First-principles data

r2SCAN meta-GGA predicts that Si on Ga's site next to Zn on Ga's site in wurtzite GaN [P63mc] (charge 0, C1 symmetry, local vibrational mode: the 7th highest of 8, in a phonon gap) has a proportion of the vibrational mode's kinetic energy localised on the silicon of the defect of 0.43, a fraction of the mode's kinetic energy on an N atom 1.79 Å from the defect's Si (larger fraction of 2 such atoms) of 0.12, a fractional contribution to the kinetic energy of the mode from one nitrogen atom located 1.78 Å from the defect silicon of 0.07, a proportion of the vibrational mode's kinetic energy carried by an N neighbour 1.79 Å away from the Si of the defect (lesser share of 2 such neighbours) of 0.05, a fractional contribution to the kinetic energy of the mode from one nitrogen atom located 1.74 Å from the defect silicon of 0.04 and an angle between the c axis and the displacement of the defect Si atom of 18 degrees.